{"formula": "RuCoSi2", "sg": "P4/mmm", "xc": "PET-OMat-S (machine-learned potential)", "lowest optical-branch frequency at the BZ center (negative for an imaginary mode) [cm^-1]": 120.2}